Calculated properties

r2SCAN+rVV10 gives the reaction O-Ge(OMe)3* + H2O → O-Ge(OH)(OMe)2* + MeOH (co-reactant's ligand exchange; following O-H* + Ge(OMe)4 → O-Ge(OMe)3* + MeOH; the grafted Ge is bonded to one O of the surface) on α-cristobalite SiO2(101) surface with 4.9 single silanol groups/nm² (1.63 nm² surface cell) (remark: this method missed its lab check on barriers; a higher saddle may lie on the way) a barrier height ΔE‡ referenced to the adsorbed reactant state of 0.75 eV, a transition state energy E_TS referenced to the non-interacting reactants of -0.02 eV, a reverse barrier from the adsorbed products of 0.65 eV and an overall energy barrier including desorption (largest rise from any state to a subsequent one) of 0.91 eV.
G0W0@ωB97X-D3(BJ)//ωB97X-D3(BJ) predicts that gaseous GaF2 (name: gallium difluoride) (remark: not checked against measurements) has an IE of occupied level 1, numbered from the top with degenerate levels merged of 10.4 eV, an IE of occupied level 2, numbered from the top with degenerate levels merged of 14.4 eV, an IE of occupied level 3, numbered from the top with degenerate levels merged of 14.8 eV, an IE of occupied level 4, numbered from the top with degenerate levels merged of 15.0 eV, an IE of occupied level 5, numbered from the top with degenerate levels merged of 15.7 eV and an IE of occupied level 6, numbered from the top with degenerate levels merged of 16.6 eV.
binary-encounter-Bethe (BEB) theory on G0W0 levels//ωB97X-D3(BJ) predicts that gaseous GeMe3(dmae) (name: (2-dimethylaminoethoxy)trimethylgermane) (remark: this method missed its lab check) has a peak electron-impact TICS of 29.4 Å².
HSE06 on r2SCAN geometries gives Ir interstitial in a-GeSe (energetically preferred site of each cell, arithmetic mean over cells) (remark: not checked against measurements; a learned potential made the glass) a (+3/+1) transition level above the valence band of 0.33 eV and a (+1/-1) transition level above the valence band of 0.73 eV.
r2SCAN on r2SCAN+rVV10 geometries predicts that a C atom (in C2H7O3Sn; bonded to 3 H and O; one of 2 alike) of the adsorbed product of the step O-Sn(OMe)3* + H2O → O-Sn(OH)(OMe)2* + MeOH (earlier: Sn(OMe)4 monomer binds at O-H and loses OMe as MeOH) on InGaZnO4 (amorphous, 6.9 surface OH per nm²) (surface concentration Γ = 0.86 nm⁻²) (remark: one small patch, and a learned potential made the glass; the surface is metastable, as it has a lower form; the product may have lower forms) has a ground-state Bader charge of C of 0.53 e, a C Bader charge (core-hole state, incl. hole charge) of -0.58 e and a gain in QTAIM electron population of the adsorbate due to the core hole (exaggerates the charge transfer) of 0.16.
r2SCAN on HSE06 geometries predicts that vanadium (V, which isn't a vacancy) on Si's site next to interstitial F in 4H-SiC (P63mc) (4H polytype, charge -1, spin 1/2, on the hexagonal site of Si, about Cs symmetry, nucleus: V with 1 F at 1.89 Å and 4 C at 1.99 to 2.03 Å, part of the defect and with the most spin) (remark: not checked against measurements; the sign means little, as η is near 1) has a vanadium-51 quadrupolar coupling C_Q of -9.92 MHz.
binary-encounter-Bethe (BEB) theory on G0W0 levels//ωB97X-D3(BJ) gives gaseous W(PF3)3 (name: tris(trifluorophosphine)tungsten) (remark: not checked against measurements) a Maxwell-averaged electron ionisation rate coefficient ⟨σv⟩ at T_e = 2 eV of 7.8e-16 m³/s, a Maxwell-averaged electron ionisation rate coefficient ⟨σv⟩ at T_e = 3 eV of 5e-15 m³/s, a Maxwell-averaged electron ionisation rate coefficient ⟨σv⟩ at T_e = 5 eV of 2.8e-14 m³/s and a Maxwell-averaged electron ionisation rate coefficient ⟨σv⟩ at T_e = 10 eV of 1.4e-13 m³/s.
r²SCAN gives a Ga atom (bonded to 4 O; 3.80 Å from the defect) at an O vacancy holding one H (charge +1; as H on metal; the missing O was bonded to 3 Ga; nearest metals Ga at 1.6 Å, Ga at 1.9 Å, Ga at 3.0 Å, Ga at 3.2 Å and Ga at 3.6 Å) in non-crystalline Ga-Zn oxide of metal composition Ga:Zn = 5:1 (remark: not checked against measurements; a learned potential made the glass; includes a lasting rearrangement of the glass; without the cell's charged background, about 0.2 eV higher per unit of positive charge; with the core hole its sign may differ) an initial-state contribution to the Ga 1s binding energy shift from the average over Ga atoms in the defect-free film of -0.12 eV and an initial-state ΔBE(Ga 1s) vs. the same atom without the defect of -0.47 eV.
r2SCAN on HSE06 geometries predicts that a defect pair of Zr at the Hf position and interstitial O in polar orthorhombic hafnium oxide (Pca2_1) (charge +1, spin 1/2, about C1 symmetry, nucleus: O with 3 Hf at 2.12 to 2.21 Å and 1 Zr at 2.30 Å, 2.55 Å from the atom with the most spin) (remark: this charge is never the stable one; the electron may be partly the host's own) has a C_Q(¹⁷O) of -1.19 MHz and a local spin population from Voronoi analysis of 0.018 electrons.
HSE06 gives a defect pair of Ga at the Zr position and Nb at the Zr position in monoclinic zirconia (charge +1, spin 1/2, about C1 symmetry, nucleus: Zr with 7 O at 2.04 to 2.31 Å, 2.31 Å from the atom with the most spin) (remark: a lower, rearranged state exists; the isotropic part lacks core polarization) a ⁹¹Zr dipolar hyperfine term T (A∥ = a_iso + 2T) of 0.59 MHz.
r²SCAN gives an O vacancy near the interface of amorphous HfO2 on amorphous Al2O3 (4.1 Å into the amorphous HfO2 from interface 1, at a site bonded to 3 Hf) (remark: one site in one model; not converged with the cell's size; a lower structure may be missing; the same calculation in HSE06 missed its lab check) an effective electron correlation energy, U_eff, of the defect in charge state +1 of 0.26 eV.
harmonic transition-state theory on RPBE//rev-vdW-DF2 predicts that the reaction AlH(CH3)2* → AlH(CH3)* + CH3* on Al/Ni-terminated NiAl(110) precovered with 3.0 (EtCp) per nm² (1.64 nm² surface supercell) (remark: an adsorbed state may be short-lived; the saddle has no imaginary mode on a rigid slab) has a log10 k_b (s⁻¹ per site, unit coverages) at 300 °C of 5.2.
optB88-vdW//rev-vdW-DF2 predicts that CH2 adsorbed on Si-terminated IrSi(011) (axes b < a < c) precovered with 8.9 CH3 per nm² (1.57 nm² surface supercell) (remark: the same calculation in rev-vdW-DF2 missed its lab check on clean surfaces; the layer has a lower arrangement that the search missed) has a reaction energy of formation from gaseous CH4 and gaseous H2 of 1.13 eV and a change in adsorbate binding energy from the clean surface (positive = weakened, negative = strengthened) of 0.31 eV.
r2SCAN+rVV10 gives a ferroelectric Pca2_1 HfO2(001) film sandwiched between Ru(0001) electrodes under short-circuit conditions (8 cation planes thick, hcp Ru strained to fit the film, abrupt single-domain model, polarization counted from cubic fluorite, polarized from bottom to top, with one O moved from the film's outermost layer into the electrode at the bottom interface, one per 79 Å², neutral cell, planes counted from the interface that the polarization points away from) (remark: not checked against measurements; the electrode is strained by up to 6.4%; the moved atom left the layer that it was put in) an out-of-plane polar offset Δz(cation–anion) at cation plane 2 of 0.31 Å, an out-of-plane polar offset Δz(cation–anion) at cation plane 3 of 0.31 Å, an out-of-plane polar offset Δz(cation–anion) at cation plane 4 of 0.32 Å, an out-of-plane polar offset Δz(cation–anion) at cation plane 5 of 0.32 Å, an out-of-plane polar offset Δz(cation–anion) at cation plane 6 of 0.32 Å and an out-of-plane polar offset Δz(cation–anion) at cation plane 7 of 0.34 Å.
r2SCAN+rVV10 predicts that a C atom (in C2H7NSi; bonded to 3 H and N; one of 2 alike) of the adsorbed product of the step O-H* + O-SiH(NMe2)2* → (O)2SiH(NMe2)* + HNMe2 (earlier: SiH(NMe2)3 binds at O-H and loses NMe2 as HNMe2) on surface-hydroxylated (0001) α-Al2O3 (areal density of bridging OH = 15.3 nm⁻²) (surface concentration Γ = 0.73 nm⁻²) (remark: the product may have lower forms) has a shortest C–H bond length of 1.09 Å, a longest C–H bond of 1.10 Å, an interatomic distance between bonded C and N atoms of 1.46 Å and a height above the topmost non-hydrogen atom of the adsorbate-free surface of 2.9 Å.
r2SCAN molecular dynamics predicts that the recoil ejection of Br from the surface of pristine Si(100) in the p(2×2) buckled-dimer reconstruction after an uptake of 1.7 Br atoms nm⁻² (4.976 eV primary knock-on atom Br in the topmost position, 1 Br–Si bond to the slab, directed along the normal toward vacuum, 1.18 nm² cell, 0 K, one simulation) has a restoring force F acting on the recoiling Br atom at 16 fs of 2.26 eV/Å, a restoring force F acting on the recoiling Br atom at 34.28 fs of 2.16 eV/Å, a restoring force F acting on the recoiling Br atom at 52.32 fs of 1.85 eV/Å, a restoring force F acting on the recoiling Br atom at 80.14 fs of 1.20 eV/Å, a restoring force F acting on the recoiling Br atom at 111.94 fs of 0.47 eV/Å and a restoring force F acting on the recoiling Br atom at 147.71 fs of 0.24 eV/Å.
rev-vdW-DF2 gives the band of the Si-N stretch of NH2 bonded to Si (mixed with the antisymmetric Si-N stretch of NH bonded to two Si; 4 modes per cell) at the reacting site before the step N-H* + Hf(NMe2)4 → N-Hf(NMe2)3* + HNMe2 on β-Si3N4(10-10) functionalized with NH2 at 4.5/nm² and NH at 4.5/nm² (1.3 nm² supercell) (remark: such values missed their lab check in r2SCAN+rVV10) an intensity-weighted band centre (harmonic) of 827 cm⁻¹.
r²SCAN predicts that vacancy-compensated C-doped tetragonal ZrO2 (P42/nmc), with C on 3.12% of anion sites and vacancies on 3.12% of O sites (σ = 0, Zr32C2O60 supercell) (remark: not checked against measurements) has a theoretical band gap (counting any defect levels) of 2.97 eV.
r2SCAN+rVV10 predicts that Al2SiO5/GaN(0001) interface with a nearby oxygen vacancy (1.1 Å into the amorphous Al2SiO5 from interface 2, the N face, (000-1), of GaN against Al2SiO5, total charge 0, reaction: among the atoms of the O vacancy + H2, a step that breaks Al-Si and H-H and forms Al-H, Al-H, Al-H, O-Si and Si-H) (remark: one path at one site in one model; a more direct path may be much lower; not checked against measurements) has a forward reaction barrier of 1.82 eV and an activation energy of the reverse reaction of 2.01 eV.
r²SCAN predicts that an O atom (bonded to 3 Ga; 3.94 Å from the defect) at interstitial H (charge +1; as a hydroxyl; nearest metals Zn at 2.4 Å, Ga at 2.6 Å, In at 2.7 Å, Ga at 2.9 Å and Ga at 3.3 Å) in a-In–Ga–Zn–O with cation ratio In:Ga:Zn = 1:4:1 (remark: not checked against measurements; a learned potential made the glass; without the cell's charged background, about 0.2 eV higher per unit of positive charge; with the core hole its sign may differ) has an initial-state contribution to the O 1s binding energy shift from the average over O atoms in the defect-free film of 0.40 eV and an initial-state ΔBE(O 1s) vs. the same atom without the defect of 0.02 eV.
r²SCAN predicts that an O atom (bonded to 2 In and 2 Zn; 3.62 Å from the defect) at interstitial H (charge +1; as a hydroxyl; nearest metals Zn at 2.3 Å, Zn at 2.4 Å, Zn at 2.5 Å, In at 2.6 Å and Zn at 2.7 Å) in non-crystalline In-Zn oxide of metal composition In:Zn = 1:2 (remark: such values missed their lab check; a learned potential made the glass; includes a lasting rearrangement of the glass) has a nuclear quadrupole coupling constant C_Q of ¹⁷O of -3.28 MHz and an electric-field-gradient (EFG) asymmetry η of 0.72.
ωB97M-V/SMD//B3LYP-D4 gives the aqueous cleavage of the Si-O bond of SiF3-OSiH3 (a cluster model of SiO2) by acid hydrolysis with H3O⁺ (6 further explicit waters, etchant at 1 mol/L, associative path) (remark: this method missed its lab check; probably too high, as the hydronium must stay beside the bond) a ΔG of the product complex vs. separated reactants (25 °C) of 33.3 kJ/mol.
HISS predicts that O-site N with added H close to the a-HfO2/a-In2O3 interface (z = 5.5 Å into amorphous In2O3, with z = 0 at interface 1) (remark: one site in one model; includes a wider rearrangement of the stack; an unsure charge correction; the passivant doesn't stay bonded at the defect; not checked against measurements) has a DFT reaction energy of passivation against H2 molecules, E_F at mid-gap in amorphous In2O3 (negative values exothermic) of -2.80 eV.
HSE06 on r2SCAN geometries gives a Zn atom (bonded to 5 O at 1.95 to 2.27 Å) in non-crystalline Ga-Zn oxide of metal composition Ga:Zn = 1:1 (sample 7, generated by quenching, no defect introduced) (remark: such values missed their lab check; a learned potential made the glass) a C_Q(⁶⁷Zn) of -19.3 MHz.
ωB97M-V//ωB97X-D3(BJ) predicts that gaseous VCp(OH) (name: (cyclopentadienyl)(hydroxo)vanadium) (remark: the ion is at best metastable) has a weight of V-centered 4s orbitals in the relaxed anion's excess-electron orbital of 36 %, a weight of V-centered 3d orbitals in the relaxed anion's excess-electron orbital of 30 %, a weight of C-centered 2p orbitals in the relaxed anion's excess-electron orbital of 5 %, a contribution from outside the free atoms' occupied shells to the extra electron's orbital in the optimised anion of 26 % and a root-mean-square (RMS) radius of the orbital occupied by the extra electron in the geometry-optimized anion of 2.7 Å.
r2SCAN+rVV10 on rescaled r2SCAN geometries predicts that interstitial Cl in ruthenium dioxide (P4_2/mnm) (minimum-energy configuration, Cl_O plus kicked-out O, Cl coordination 3 Ru + 8 O, off-lattice host O, Cl2(g) as the Cl reservoir) (remark: not checked against measurements; run without spin, though r2SCAN would give the crystal moments) has a solution energy without ZPE correction of 5.01 eV and a solution energy including r2SCAN zero-point energy of 5.06 eV.
r2SCAN on r2SCAN+rVV10 geometries gives a free-standing (110) film of 6 cation layers cut from rutile (P42/mnm) TiO2 (2×1 cell, bare, doped with 1 N for O and 1 F for O per 38 Å² cell, dopants in the middle layers) (remark: not checked against measurements) an E_sol, N from HF and NH3, H2O given off of 1.549 eV per N and an absolute change on doping in the vacuum-level difference between the two faces of 0.13 eV.
HSE06 on r2SCAN geometries predicts that an O atom (bonded to 2 Ga and 1 Zn; 3.78 Å from the defect) at interstitial H (charge +1; as a hydroxyl; nearest metals Zn at 2.3 Å, Zn at 2.4 Å, Ga at 2.5 Å, Zn at 2.6 Å and Ga at 2.7 Å) in a-In–Ga–Zn–O with cation ratio In:Ga:Zn = 1:3:6 (remark: such values missed their lab check; a learned potential made the glass) has a nuclear quadrupole coupling constant C_Q of ¹⁷O of 5.72 MHz.
transition-state theory with Eckart tunneling on ωB97M-V//ωB97X-D3(BJ) predicts that the gas-phase protolysis In(CH3)2I + HI → In(CH3)I2 + CH4 (remark: this method missed its lab check on rates) has a log10 of the ratio of reaction rate to collision rate at 100 °C in the high-pressure limit of -9.3, a log10 of the ratio of reaction rate to collision rate at 200 °C in the high-pressure limit of -8.2, a log10 of the ratio of reaction rate to collision rate at 300 °C in the high-pressure limit of -7.4 and a log10 of the ratio of reaction rate to collision rate at 400 °C in the high-pressure limit of -6.8.
r2SCAN ΔSCF predicts that an O atom (neighbours Zn at 1.95 Å (which has 5 O), Ga at 1.95 Å (5 O), In at 2.06 Å (6 O); 2.4 Å from the defect) at interstitial H (charge -1; as H on metal; nearest metals Ga at 1.7 Å, In at 1.8 Å, Zn at 3.0 Å, In at 3.0 Å and Zn at 3.1 Å) in amorphous In-Ga-Zn oxide (In:Ga:Zn = 2:1:2) (remark: not checked against measurements; a learned potential made the glass; usually not the lowest form at this charge; includes a lasting rearrangement of the glass; without the cell's charged background, about 0.2 eV higher per unit of positive charge) has an O 1s XPS binding energy shift vs. the mean over O atoms in the defect-free film of -0.63 eV.
r2SCAN molecular dynamics gives the recoil ejection of Ga(OH) from the surface of GaAs(110) with one OH on each top Ga and one H on each top As (Ga(OH) launched as a whole with 6.641 eV along the outward normal, its Ga having 3 bonds to surface As and lying 1.94 Å below the outermost atom, 1.35 nm² surface cell, T = 0 K, single trajectory) (remark: may be off, as the trajectory didn't conserve energy well) an outward normal displacement Δz of Ga(OH) at 13.3 fs of 0.50 Å, an outward normal displacement Δz of Ga(OH) at 28.3 fs of 1.03 Å, an outward normal displacement Δz of Ga(OH) at 44.8 fs of 1.54 Å, an outward normal displacement Δz of Ga(OH) at 62.8 fs of 2.01 Å, an outward normal displacement Δz of Ga(OH) at 86.8 fs of 2.52 Å and an outward normal displacement Δz of Ga(OH) at 118.3 fs of 3.01 Å.
r²SCAN predicts that cleavage fracture on a (111) plane decorated with Zr_Rh substitutional defects in rhodium (Fm-3m) (Zr coverage 4.0 atoms nm⁻² or 1 per 4 primitive 1×1 cells, no net cell charge, cleavage through a 2.19 Å interlayer gap) (remark: not checked against measurements; r2SCAN probably overstates the clean faces' magnetism) has an energy per unit cross-sectional area to cleave into two relaxed surfaces of 4.47 J m⁻².